Simulation summary

gaseous triplet RuH(PH2)(tmm)(CO)2 (tmm: trimethylenemethane) was studied in ωB97X-D3(BJ) (remark: a species has a lower, rearranged form; a species is a high-lying triplet, not what would really form), where its total dipole moment equals 1.56 D.
a Ge monovacancy near the interface between Al₂O₃ and Ge(001) (in Ge, 3.3 Å from interface 1 (upper Ge(001) face in contact with Al₂O₃), site coordinated by 4 Ge) was studied in r2SCAN (remark: one site in one model; includes a wider rearrangement of the stack; the defect moves or rebonds away from this site; its rebonding leaves an atom further out short of a bond; not converged with the cell's size; a charge may be bound only by the small cell; the same calculation in HSE06 missed its lab check), where its effective correlation energy U for defect charge q = -1 equals 0.02 eV.
Within PBEsol + harmonic transition-state theory on rescaled r2SCAN geometries and vibrations, N diffusing interstitially in AlTi₂C (P6₃/mmc) (parallel to the (001) plane, where diffusion is fastest, p(N₂) = 1 bar, dilute limit, compound formation neglected) (remark: not checked against measurements; reaching this path from the most stable site may cost more; beyond the dilute limit, so only a formal value) is found to have a log₁₀ of the permeability Φ (atoms m⁻¹ s⁻¹) at 100 °C of 20.0, a log₁₀ of the permeability Φ (atoms m⁻¹ s⁻¹) at 400 °C of 19.2 and a log₁₀ of the permeability Φ (atoms m⁻¹ s⁻¹) at 800 °C of 18.9.
Within DD-r2SCAN, a vacancy–Zn defect pair (V(Ga)–Zn(Ga)) in cubic GaAs (total spin moment of 2 μB in the 0 charge state and 1 μB in the -1 charge state) (remark: the same atoms are lower as another defect; it has rearranged away from the named sites) is found to have a (0/-) defect level above the top of the valence band of 0.46 eV and a (0/-) defect level below the bottom of the conduction band of 0.89 eV.
Within r2SCAN+rVV10, Pca2₁ Hf₀.₅Zr₀.₅O₂ (+1% biaxial strain relative to the polar phase's (101) plane, lowest-energy orientation for this phase, one Hf₁₆Zr₁₆O₆₄ SQS cell) is found to have an average volume per cation of 33.89 Å3 and a mean in-plane stress (tensile positive) of 3.7 GPa.
A W–Mg defect pair (W(Hf)–Mg(Hf)) in monoclinic HfO₂ (P2₁/c) (charge -2, spin 1, about C1 symmetry, nucleus: Hf with 7 O at 2.04 to 2.24 Å, 3.42 Å from the atom with the most spin) was studied in HSE06 (remark: hardly checked against measurements for such a metal; the isotropic part lacks core polarization), where its ¹⁷⁷Hf HFC principal value A_ii (lowest in magnitude) equals 4.90 MHz, its principal component of A(¹⁷⁷Hf) with the second-largest magnitude equals 5.20 MHz and its largest-magnitude principal value of the ¹⁷⁷Hf hyperfine tensor equals 5.57 MHz.
Within DD-RSH-CAM, an interstitial Mo atom (Moᵢ) in cubic GaP (remark: a lower state may be missing; a charge may not be stable; this method missed its lab check) is found to have a highest stable charge state of 3 e.
the gas-phase reaction AlFI₂ + HI → AlI₃ + HF was studied in ωB97X-D3(BJ), where its molar reaction entropy Δ_rS at T = 298 K and p = 1 bar equals -15.7 J/(mol K) and its zero-point energy difference (products minus reactants) equals 6.1 kJ/mol.
the reaction Ir(EtCp)(chd)* → Ir(EtCp)* + chd* on Ir(111) precovered with 5.0 O per nm² (1.61 nm² cell, chd: 1,3-cyclohexadiene) was studied in r2SCAN+rVV10//rev-vdW-DF2 (remark: the same calculation in rev-vdW-DF2 missed its lab check on clean surfaces' barriers; an adsorbed state may be short-lived; the path may rise further; only an estimate, as no saddle converged), where its activation barrier relative to the adsorbed reactant equals 0.00 eV.
Within HSE06 on r2SCAN+rVV10 geometries, Pca2₁ Hf₀.₅Zr₀.₅O₂ with 3.12% Mg on cation sites, compensated by vacancies on 1.56% of O sites (+3% biaxial strain relative to the polar phase's (001) plane, lowest-energy orientation for this phase, one Zr₁₆Hf₁₅MgO₆₃ SQS cell) (remark: not checked against measurements) is found to have an energy relative to the polar orthorhombic Pca2_1 film of -22.9 meV per formula unit.
Within RPBE//r2SCAN+rVV10, the etch step (*As)2(*Br)2InBr → the surface without it + InBr3(g) (InBr3 leaving; once the site has reacted with 3 Br2) on In₀.₅Ga₀.₅As(110) at zero adsorbate coverage (cell area 1.46 nm²) (remark: not checked against measurements; the alloy is an ordered stand-in; the saddle covers only part of the step) is found to have a ΔE‡ of 0.62 eV and a largest cumulative energy rise from any state to a later one on the reaction and desorption pathway of 0.62 eV.
Within DD-PBE0 on HSE06 geometries, Li on Ga's site next to Zn on Ga's site in beta-Ga2O3 (C2/m) (charge 0, spin 1/2, on the Ga site with 4 O at a mean 1.84 Å and the Ga site with 4 O at a mean 1.84 Å, about C1 symmetry, nucleus: Ga with 4 O at 1.82 to 1.87 Å, 1.87 Å from the atom with the most spin) (remark: the isotropic part lacks core polarization) is found to have a Fermi contact term for ⁶⁹Ga of -75.5 MHz and a dipolar hyperfine coupling T(⁶⁹Ga) (A∥ = A_iso + 2T) of 1.35 MHz.
The removal of one surface atom as CuF(g) on F adsorbed on clean Cu(100), coverage 7.9 nm⁻² (cell area 1.01 nm²) was studied in rev-vdW-DF2//r2SCAN+rVV10 (remark: not checked against measurements; an upper bound), where its E_rem, lowest value among the sites found, any ligands sourced from the surface equals 3.12 eV.
Within PBEsol on r2SCAN+rVV10 geometries, the 180° domain wall on (10-10) in wurtzite Ga0.833La0.167N (the zigzag inversion boundary IDB*, one random arrangement of 216 sites) (remark: not checked against measurements) is found to have a σ_DW of 198 mJ/m² and a mean barrier for uniform one-step translation of the domain wall without kinks or nuclei of 452 mJ/m².
Within PBE0-D3(BJ)//ωB97X-D3(BJ), the product complex of the gas-phase ligand exchange WCl5 + Al(C2H5)3 → W(C2H5)Cl4 + Al(C2H5)2Cl (doublet) (remark: not checked against measurements; strong spin-orbit coupling is left out) is found to have a ΔH(298 K) relative to separated reactants of -172.3 kJ/mol.
Within r2SCAN+rVV10, a surface Si atom (bonded to 3 C, and to F of the adsorbate; level with the adsorbate-free surface's top heavy atom) beside reacted HF (split into F (on Si) and H (on C)) on adsorbate-free 4H-SiC(112̄0) surface (adsorbed at a surface density of 0.93 × 10¹⁴ per cm²) (remark: other products may be lower) is found to have a min. Si-C bond distance of 1.81 angstrom, a d_max(Si–C) of 1.90 angstrom and an interatomic distance of the Si-F bond (substrate to adsorbate) of 1.59 angstrom.
Within r2SCAN+rVV10, H-capped diamond(111) (one H on every first-layer C) with adsorbed O₂ (molecularly adsorbed at 1.14 per nm²) (remark: the gap nearly closes, so it's sensitive to the cell and method) is found to have a net Bader charge of the adsorbate of -0.03 e, a vacuum level shift upon adsorption of 0.07 eV and an absolute Hirshfeld spin moment of the adsorbate of 1.97 μB.
Within HSE06, oxygen vacancy (V_O) in the vicinity of the HfO₂/Ge(001) interface (0.4 Å into the amorphous HfO2 from interface 1, the upper (001) face of Ge against HfO2, at a site bonded to 2 Ge + 1 Hf) (remark: one site in one model; a nearby site is lower; a lower state of another sort isn't counted; includes a wider rearrangement of the stack; the carrier is trapped on other atoms nearby; a lower structure may be missing; a broken-symmetry spin state; this method missed its lab check) is found to have an effective correlation energy U for defect charge q = +1 of -0.10 eV.
a substrate-free ZrO₂ film with a thickness of 6 cation layers, cut parallel to the (001) plane of the polar Pca21 crystal (polarization along c, 1×2 surface cell, positive and negative polar surfaces bearing 2 OH⁻ and 2 H⁺ respectively, La-doped (2 on Zr sites, with 1 O vacancy, per 53 Å² cell), dopants in the surface cation layer on the positive side) was studied in r2SCAN+rVV10 (remark: not checked against measurements; sensitive to the arrangement of H; the k-mesh can miss a band edge), where its ionization energy at the positive polar face equals 6.09 eV, its VBM depth below the vacuum level of the negative polar face equals 5.49 eV, its EA of the positively polarized surface equals 2.29 eV, its electron affinity (EA) on the face with negative polarisation charge equals 1.69 eV and its calculated energy band gap (counting any surface states) equals 3.80 eV.
A surface Ga atom (bonded to 3 O, and to N of the adsorbate; 1.1 Å below the adsorbate-free surface's top heavy atom) beside intact adsorbed SiH2(NEt2)2 on OH-terminated amorphous InGaZnO₄ (6.9 OH nm⁻²) (adsorbed at a surface density of 0.43 × 10¹⁴ per cm²) was studied in PBEsol ΔSCF on r2SCAN+rVV10 geometries (remark: its lab check passed, but had no case like this; one small patch, and a learned potential made the glass; the surface is metastable, as it has a lower form; at best metastable, as a reacted form is lower; a bond of the surface opens), where its Ga 2p3/2 chemical shift referenced to the substrate's own Ga 2p3/2 line equals 0.50 eV.
Within binary-encounter-Bethe (BEB) theory on G0W0 levels//ωB97X-D3(BJ), gaseous SiMe (name: methylsilicon) (remark: not checked against measurements) is found to have an electron-impact TICS at 50 eV of 7.61 Å², an electron-impact TICS at 70 eV of 7.52 Å², an electron-impact TICS at 100 eV of 6.91 Å², an electron-impact TICS at 200 eV of 5.07 Å², an electron-impact TICS at 500 eV of 2.81 Å² and an electron-impact TICS at 1000 eV of 1.66 Å².
Y on Zr's site next to Y on Zr's site in ZrSiO4 (I41/amd) (in its lowest form at each charge) was studied in HSE06 (remark: the supercell may bias an open shell's anisotropy; not checked against measurements), where its change in defect formation energy at -1.5% volumetric strain under hydrostatic deformation, charge state -1, Fermi level at the VBM equals 372 meV, its change in defect formation energy at +1.5% volumetric strain under hydrostatic deformation, charge state -1, Fermi level at the VBM equals -369 meV, its strain-induced shift in formation energy under -2% in-plane biaxial strain on (001), q = -1, E_F = E_VBM equals 665 meV, its strain-induced shift in formation energy under +2% in-plane biaxial strain on (001), q = -1, E_F = E_VBM equals -619 meV, its formation enthalpy change of the defect in charge state -1 with uniaxial loading along [100] to -1% strain, preferred orientation, Fermi energy at the valence-band edge equals 142 meV and its formation enthalpy change of the defect in charge state -1 with uniaxial loading along [100] to +1% strain, preferred orientation, Fermi energy at the valence-band edge equals -172 meV.
A Ti–N defect pair (Ti(Mg)–N(O)) in rocksalt MgO (charge 0, spin 1/2, about C4v symmetry, nucleus: Mg with 5 O at 2.09 to 2.14 Å and 1 N at 2.12 Å, 2.91 Å from the atom with the most spin, mean of 4 alike) was studied in HSE06, where its magnesium-25 quadrupole coupling constant eQV_zz/h equals -5.62 MHz, its EFG asymmetry parameter η equals 0.01 and its atomic spin population (Voronoi partitioning) equals 0.000 electrons.
Within harmonic transition-state theory on optB88-vdW//rev-vdW-DF2, the reaction Sc(Me-amd)Cp2* → ScCp2* + Me-amd* on Sc/Si-terminated ScSi(010) (axes c < a < b) (Me-amd: N,N'-dimethylacetamidinate) (remark: the same calculation in rev-vdW-DF2 missed its lab check on barriers; an adsorbate's ring lies on the surface, and has nearly left its metal) is found to have a log10(k_f/s⁻¹) at 200 °C of 4.7, a log10(k_f/s⁻¹) at 300 °C of 6.3 and a log10(k_f/s⁻¹) at 400 °C of 7.5.
A N–S defect pair (Nᵢ–S(Si)) in diamond cubic Si (Fd3̄m) (charge 0, spin 1/2, about Cs symmetry, nucleus: S with 3 Si at 2.30 to 2.34 Å, part of the defect, 2.34 Å from the atom with the most spin) was studied in HSE06 (remark: the cell is far too small for this state; the isotropic part lacks core polarization), where its isotropic hyperfine parameter a for ³³S equals 152 MHz and its anisotropic ³³S hyperfine parameter b (A∥ = a + 2b) equals 2.92 MHz.
Within HSE06, Mo substituting for Ti (Mo(Ti)) in antiferrodistortive TiSrO₃ (charge -1, spin 3/2, about C4h symmetry, nucleus: Ti with 6 O at 1.88 to 1.99 Å, 3.9 Å from the atom with the most spin, mean of 6 alike) (remark: hardly checked against measurements for such a metal; some of the distortion may be the host's own; the orbital term is left out, and may be large) is found to have a ⁴⁷Ti anisotropic hyperfine coupling b (A∥ = a + 2b) of -0.23 MHz.
the reaction Hf(cyclo[CCHCHCHCH])CpCl2* → HfCpCl2* + cyclo[CCHCHCHCH]* on Si-terminated HfSi(210) (axes b < c < a) was studied in harmonic transition-state theory on rev-vdW-DF2 (remark: this method missed its lab check on barriers; an adsorbate's ring lies on the surface, and has nearly left its metal; no saddle was found on the path), where its log10(k_f/s⁻¹) at 200 °C equals 7.1, its log10(k_f/s⁻¹) at 300 °C equals 8.3 and its log10(k_f/s⁻¹) at 400 °C equals 9.2.
Within r2SCAN + T-matrix and Boltzmann transport, interstitial Ni in zinc-blende AlP (F-43m) (neutral, 1e20 defects/cm³) (remark: this method missed its lab check; rough, as an atom is too loosely held to be harmonic) is found to have a mean phonon scattering rate at 1 THz due solely to defect-induced IFC changes of 0.024 ns⁻¹, a mean phonon scattering rate at 1.5 THz due solely to defect-induced IFC changes of 0.18 ns⁻¹, a mean phonon scattering rate at 2 THz due solely to defect-induced IFC changes of 0.94 ns⁻¹, a mean phonon scattering rate at 3 THz due solely to defect-induced IFC changes of 67 ns⁻¹, a mean phonon scattering rate at 4 THz due solely to defect-induced IFC changes of 110 ns⁻¹ and a mean phonon scattering rate at 6 THz due solely to defect-induced IFC changes of 56 ns⁻¹.
Within r2SCAN molecular dynamics, one impact of a neutral 25 eV Ar atom on W(110) with 7.1 nm⁻² of Cl added to the clean surface (incident along the normal, aimed at a point 0.1 Å from the highest atom, which is Cl, on a line that passes 0.08 Å from Cl 1.9 Å above the top and 1.30 Å from W 0.1 Å below the top, slab at 0 K, depths below the host's highest atom, negative above it) (remark: one trajectory, not a mean) is found to have a nearest-neighbor distance of the projectile at t = 78.7 fs of 2.56 angstrom, a nearest-neighbor distance of the projectile at t = 104.5 fs of 3.11 angstrom, a nearest-neighbor distance of the projectile at t = 125.9 fs of 3.71 angstrom, a nearest-neighbor distance of the projectile at t = 148.3 fs of 3.75 angstrom, a nearest-neighbor distance of the projectile at t = 170.6 fs of 3.88 angstrom and a nearest-neighbor distance of the projectile at t = 192.9 fs of 4.11 angstrom.
A Zr–C defect pair (Zr(Al)–C(Al)) in α-Al₂O₃ (most favourable atomic arrangement for each defect charge) was studied in DD-r2SCAN (remark: not checked against measurements), where its lowest principal value of the defect elastic dipole, q = +2, Fermi energy at the valence-band maximum (expansion positive) equals 15.2 eV, its elastic dipole tensor, middle principal component, q = +2, E_F at VBM, positive if the defect expands the lattice equals 15.2 eV and its largest principal elastic dipole component, q = +2, Fermi level referenced to and set at the VBM (positive sign for lattice dilation) equals 37.5 eV.
Hf₀.₅Zr₀.₅O₂ in the antipolar Pbca structure, dual-substituted on the cation sublattice with 3.12% Sc and 3.12% P (no applied stress, one SQS realization with cell contents Hf₁₅Zr₁₅ScPO₆₄) was studied in r2SCAN+rVV10 (remark: not checked against measurements), where its minimum pseudocubic lattice parameter equals 5.009 angstrom, its intermediate axis length of the pseudocubic unit cell equals 5.080 angstrom and its max(a_pc, b_pc, c_pc) equals 5.251 angstrom.
BCl3 adsorbed on GaN(10-10), with one NH2 on each top Ga and one H on each top N (coverage 1.01 per nm², intact) was studied in HSE06-D3//r2SCAN+rVV10 (remark: not checked against measurements), where its adsorption energy E_ads (negative = exothermic) equals -2.08 eV.